Calculations on the Σ3 symmetric tilt grain boundary in fcc Ir with boundary plane (112) and tilt axis [1-10] (pulled along its normal at 0 K with the lateral lattice held, 32-site bicrystal 2.7 Å across at its narrowest with boundaries 13 Å apart) with PBEsol (remark: not checked against measurements) yield a change in ideal tensile strength relative to the perfect crystal pulled the same way in its primitive cell of -25.9 %.